DFT results

* CH4(ads) → CH3(ads) + H(ads) on Mo(321) at a C precoverage of 5.4 nm⁻², 1.11 nm² surface supercell: optB88-vdW//rev-vdW-DF2 (remark: the same calculation in rev-vdW-DF2 missed its lab check on clean surfaces' barriers; the layer has a lower arrangement that the search missed; the surface itself rearranges; counts from the reactant's rearranged layer; it binds differently on the clean surface) ΔETS relative to the clean surface (gas-phase reference for both) -0.36 eV
* hexagonal La2O3 in P-3m1, vacancy of O next to a vacancy of O, charge -3, spin 3/2, on the O site with 4 La at a mean 2.39 Å and the O site with 4 La at a mean 2.39 Å, about C2h symmetry, nucleus: La with 6 O at 2.37 to 2.84 Å, 3.72 Å from the atom with the most spin, mean of 4 alike: HSE (remark: hardly checked against measurements for such a metal; the ground state is unsure; the orbital term is left out, and may be large; the isotropic part lacks core polarization) eigenvalue of the ¹³⁹La hyperfine interaction tensor with the smallest absolute value 5.33 MHz, intermediate-magnitude principal value of the HFC tensor A(¹³⁹La) 13.2 MHz, largest-magnitude principal value of the HFC tensor A(¹³⁹La) 19.4 MHz
* free-standing (110) slab of tetragonal (P42/nmc) HfO2 with 6 cation layers, 3.6 × 3.6 × 5.2 Å cell setting, each surface with 1 × (2 N in place of 3 O) per 26 Å² cell: r2SCAN+rVV10 (remark: not checked against measurements; it may have no barrier to the lower form; only metastable; the k-mesh can miss a band edge) E_vac − E_CBM(bulk) averaged over both faces 3.33 eV
* acid dissociation [Ca(OH)(H2O)6]⁺ ⇌ [Ca(OH)2(H2O)5] + H⁺ in water: PBE0-D3(BJ)/SMD//B3LYP-D4 with 12 explicit outer waters (remark: the same calculation in ωB97M-V/SMD missed its lab check; the method's mean absolute error on like measurements is 2.2 log units) acid ionization constant (pK_a) at 25 °C 11.2
* initially bare W(110), after adsorbing 10.6 Cl per nm², removal of one surface atom as WCl4(g), 0.85 nm² cell: RPBE//r2SCAN+rVV10 (remark: not checked against measurements; an upper bound) removal energy of the most easily removed site found, with surface species providing any ligands 3.28 eV
* amorphous indium gallium zinc oxide with an atomic ratio of In:Ga:Zn = 1:2:1, In atom (neighbours O at 2.07, 2.09, 2.12 and 2.23 Å; nearest metal Ga at 2.87 Å; 1.93 Å from the defect) at an O vacancy (charge +1; the missing O was bonded to 1 In, 2 Ga and 1 Zn; nearest metals Ga at 1.8 Å, In at 1.9 Å, Ga at 2.1 Å, Zn at 2.5 Å and Zn at 3.5 Å): HSE06 on r2SCAN geometries (remark: a learned potential made the glass; this form is never the stable one in HSE06) s contribution to the local spin moment in the PAW sphere 0.048 electrons, p contribution to the atom's net spin in its projector augmented-wave (PAW) sphere 0.069 electrons, net spin of d character in the atom's projector augmented-wave sphere 0.017 electrons
* gas-phase reaction Si(CH3)3(N(CH3)2) + SiCl(OSiH3)3 → SiCl(CH3)3 + Si(OSiH3)3(N(CH3)2), second reactant: a molecular model of a chloride; surface modeled: silica: ωB97M-V//ωB97X-D3(BJ) Eckart tunnelling correction κ for the highest-energy TS at 100 °C 1, Eckart tunnelling correction κ for the highest-energy TS at 200 °C 1, Eckart tunnelling correction κ for the highest-energy TS at 300 °C 1, Eckart tunnelling correction κ for the highest-energy TS at 400 °C 1
* bare 2×1-reconstructed diamond(100), dimers symmetric, following hydrogen adsorption to 7.9 × 10¹⁴ cm⁻², reaction 1/2 H2(g) → H(surface), surface unit cell of 1.01 nm²: rev-vdW-DF2//r2SCAN+rVV10 (remark: r2SCAN+rVV10 missed its lab check on metals; r2SCAN+rVV10's magnetism here may be an artefact) ΔEr averaged over coverage from 0 to this value -1.94 eV, mean energy of reaction for raising the coverage from 4.0 per nm² to this value -1.93 eV
* In–O bond cleavage in In(OH)2(H2O)-OIn(OH)2(H2O) (a cluster model of In2O3) by H2O2 in aqueous solution with the reagent's O–O bond left intact, explicit solvation by 3 further H2O, 1 mol dm⁻³ etchant, mechanism in which the metal first coordinates the new ligand: B3LYP-D4/C-PCM (remark: this method missed its lab check; the metal has fewer neighbors than in many solids, so may react far more easily than its film; the metal may hold too few waters; ωB97M-V's barriers on metals are below measured ones; forms with a further bridge, which can be much lower, were left out) Gibbs energy change at 25 °C on going from the structure at the foot of the ωB97M-V barrier to the one at its top 38.6 kJ/mol
* reaction Ir(acac)(CO)2* → Ir(CH3C(O)CC(CH3)O)(CO)2* + H* on Ir(111), acac: acetylacetonate: harmonic transition-state theory on optB88-vdW//rev-vdW-DF2 (remark: the same calculation in rev-vdW-DF2 missed its lab check on barriers) log10 of the forward rate coefficient in s⁻¹ at 200 °C 0.9, log10 of the forward rate coefficient in s⁻¹ at 300 °C 2.8, log10 of the forward rate coefficient in s⁻¹ at 400 °C 4.2, log10 of the site-normalized backward rate constant in s⁻¹ at unit coverages, 300 °C 2.4, log₁₀ of the surface reaction probability per collision from the gas phase at 300 °C 0.0
* fluorinated wurtzite ZnO (10-10) surface with an F coverage of 11.9 nm⁻², ligand transfer F* + HCl → Cl* + HF, which hands Cl to a top Zn atom (originally bonded to 4 F and 1 O), surface unit cell of 1.34 nm²: r2SCAN+rVV10 (remark: this method missed its lab check on barriers; the surface is metastable, as it has a lower form) activation barrier relative to the adsorbed state 0.08 eV, relative energy of the transition state, with the separated reactants as zero -0.35 eV, reverse barrier height referenced to the adsorbed products 0.24 eV
* FeSi-type PdAl: r2SCAN+rVV10//rev-vdW-DF2 (remark: not checked against measurements; counts from a falsely ferromagnetic state of an element) ΔfG at T = 200 °C within the harmonic approximation -0.906 eV per atom, ΔfG at T = 300 °C within the harmonic approximation -0.903 eV per atom, ΔfG at T = 400 °C within the harmonic approximation -0.900 eV per atom
* Ru in P6_3/mmc, no. 194, Mn_Ru at an edge ⟨a⟩ dislocation with a prismatic glide plane, b = 1/3⟨11-20⟩, ξ ∥ [0001], gliding on (1-100), periodic images of the defect 8.5 Å apart along the line: RPBE on PBEsol geometries (remark: the same calculation in r2SCAN missed its lab check in other metals) Eb to the dislocation, positive if attractive 0.43 eV
* gas-phase dissociation SnCl2(NEtMe) → SnCl(NEtMe) + Cl: B2GP-PLYP-D3(BJ)//ωB97X-D3(BJ) (remark: not checked against measurements) dissociation energy at 0 K 2.13 eV
* gaseous ZrHF, name: fluorohydridozirconium: ωB97M-V//ωB97X-D3(BJ) (remark: the singlet is spin-contaminated, so the true gap is probably about twice this) electronic energy of the singlet state with respect to the triplet state 0.13 eV
* amorphous InGaZnO4 of low density (5.24 g/cm³), O atom (bonded to 1 In and 2 Ga; 3.56 Å from the defect) at interstitial H (charge +1; as a hydroxyl; nearest metals In at 2.8 Å, Zn at 2.9 Å, In at 3.0 Å, Zn at 3.0 Å and In at 3.1 Å): HSE06 on r2SCAN geometries (remark: such values missed their lab check; a learned potential made the glass; includes a lasting rearrangement of the glass) ¹⁷O QCC (C_Q) 5.68 MHz
* RhAl in Pm-3m, no. 221, random distribution of Cl on the Rh sublattice, c = 6.1/100 per lattice site, or 12% relative to Rh sites only, static ions, directional average: LDA + Kubo-Greenwood on PBEsol geometries (remark: not checked against measurements; many defects may have changed form on relaxing) ρ_res 185 μΩ·cm, ρ_res/c (c = defect concentration) 30 μΩ cm per % of sites
* Ru(cyclo[CH2CHCHCHCHCH])(C6H6) adsorbed on Al-terminated RuAl(100): rev-vdW-DF2 (remark: some starts fell apart, so it may be short-lived) minimum bond length from adsorbed-species ruthenium to surface aluminum 2.50 Å, d_min(Ru_ads-Ru_surf) 3.05 Å, minimum bond length from adsorbed-species carbon to surface aluminum 2.15 Å, longest Ru–C bond in the adsorbed species 2.52 Å, maximum C–C bond distance in the adsorbate 1.55 Å
* reaction of the WO3 model cluster WO2(OH)-OWO2OH with two molecules of HF in water that breaks the W–O bond, 3 additional explicit water molecules, 1 M preassociated etchant, incoming ligand binds to the metal first: ωB97M-V/SMD//B3LYP-D4 (remark: this method missed its lab check; the change with temperature is unreliable; rough, as its top isn't a saddle; the metal has fewer neighbors than in many solids, so may react far more easily than its film; the metal may hold too few waters; ωB97M-V's barriers on metals are below measured ones; forms with a further bridge, which can be much lower, were left out) Gibbs free energy barrier at 80 °C (largest rise from the reactants or any preceding minimum) 47.3 kJ/mol, log10 of the per-bond transition state theory rate in s⁻¹ at 80 °C with 1 M preformed etchant complex 5.9
* amorphous In2O3, O atom (bonded to 4 In; 2.74 Å from the defect) at an O vacancy holding one H (charge -1; as H on metal; the missing O was bonded to 3 In; nearest metals In at 1.8 Å, In at 1.9 Å, In at 2.2 Å, In at 3.5 Å and In at 3.5 Å): HSE06 on r2SCAN geometries (remark: such values missed their lab check; a learned potential made the glass; it may ionize in a larger cell; metals trap two of the electrons, and in HSE06 such forms are almost never as stable as charge +1) ¹⁷O QCC (C_Q) -2.86 MHz
* gas-phase dissociative ionization e⁻ + CuCp(py) → Cu(py)⁺ + Cp + 2 e⁻, py: pyridine: ωB97M-V//ωB97X-D3(BJ) (remark: not checked against measurements) reaction threshold energy from thermochemistry at 0 K 8.64 eV
* gas-phase reaction SbH2(NEtMe) → SbH + HNEtMe: ωB97M(2)//PBE0-D3(BJ) (remark: not checked against measurements; the products need a change of spin) enthalpy of activation, ΔH‡, at T = 298 K for one step 165.0 kJ/mol
* CH3C(O)CHCCH2 on the silicon-terminated PtSi(011) surface, Miller index referred to axes b < a < c: detailed balance with unit sticking on r2SCAN+rVV10//rev-vdW-DF2 (remark: the same calculation in rev-vdW-DF2 missed its lab check on binding energies) log10(k_des/s⁻¹) at 200 °C -19.2, log10(k_des/s⁻¹) at 300 °C -12.4, log10(k_des/s⁻¹) at 400 °C -7.6
* amorphous indium gallium zinc oxide with an atomic ratio of In:Ga:Zn = 1:1:4, Zn atom (bonded to 4 O at 1.92 to 2.03 Å), sample 2, generated by quenching, no defect introduced: r2SCAN with semicore states (remark: such values missed their lab check; a learned potential made the glass) zinc-67 quadrupolar coupling C_Q -21.3 MHz
* an isolated pair of neutral B and Ge atoms, lowest electronic state found: scalar-relativistic r2SCAN energy spacing of the two most stable electronic configurations identified at an interatomic distance of 1.6 Å 0.26 eV
* the aqueous reaction Si(OH)3(CH3) + H3PO4 → CH4 + Si(OH)3(OP(O)(OH)2), undissociated molecules at 1 mol/L in pure water, no explicit solvent: LC-ωPBE-D3(BJ)/SMD//B3LYP-D4 (remark: checked against only a few measurements) reaction free energy at 25 °C -88.9 kJ/mol
* dissociation of aqueous C10H17N2O8⁺ into H⁺ and C10H16N2O8, ligand, in any protonation state: ethylenediaminetetraacetate: ωB97M-V/SMD//B3LYP-D4 with no outer waters and a literature proton hydration energy (remark: this method missed its lab check; the method's mean absolute error on like measurements is 3.0 log units) acid ionization constant (pK_a) at 25 °C 0.1, standard Gibbs free energy change for the reaction at 25 °C 0.5 kJ/mol
* β-Si3N4 in P63/m, Cr on Si's site, charge -1, spin 3/2, about Cs symmetry, nucleus: Cr with 4 N at 1.89 to 1.91 Å, part of the defect and with the most spin: r2SCAN on HSE06 geometries (remark: not checked against measurements; the sign means little, as η is near 1) CQ(⁵³Cr) 31.0 MHz
* TiN(111), with a full layer of O in the places of the next N, and H on one O in three, C atom (bonded to O and 2 C, and to Ti of the surface) of intact adsorbed hexafluoroacetylacetone (enol), coverage 1.08 per nm²: PBEsol ΔSCF on r2SCAN+rVV10 geometries (remark: its lab check passed, but had no case like this; an idealized termination; a bond of the surface opens) binding energy of the C 1s photoemission line (zero at the Fermi level, calibrated using one measured line) 285.67 eV
* an isolated pair of neutral La and Bi atoms, lowest electronic state found, relative to the separate atoms: scalar-relativistic PBE0 (remark: not checked against measurements; lacks spin-orbit coupling, which matters here) V(r = 1.2 Å) 175.5 eV, V(r = 1.3 Å) 120.9 eV, V(r = 1.4 Å) 84.29 eV, V(r = 1.5 Å) 59.01 eV, V(r = 1.6 Å) 41.19 eV, V(r = 1.8 Å) 19.32 eV
* gaseous IrCp(OH2)⁺, doublet, cation of: aqua(cyclopentadienyl)iridium: ωB97X-D3(BJ) Hirshfeld charge q(Ir) 0.26 e, Hirshfeld charge of the cyclopentadienyl ligand 0.41 e, Hirshfeld charge on the aqua ligand 0.33 e, Hirshfeld spin on Ir 0.76, Hirshfeld spin population of the cyclopentadienyl (Cp) group 0.22, Hirshfeld spin population on the aqua ligand 0.03
* pair of neutral Ar and Br atoms in vacuum, lowest electronic state found, relative to the separated-atom limit: scalar-relativistic r2SCAN (remark: not checked against measurements) V(r = 1.1 Å) 82.92 eV, V(r = 1.2 Å) 55.34 eV, V(r = 1.3 Å) 37.51 eV, V(r = 1.4 Å) 26.10 eV, V(r = 1.5 Å) 18.69 eV, V(r = 1.6 Å) 13.30 eV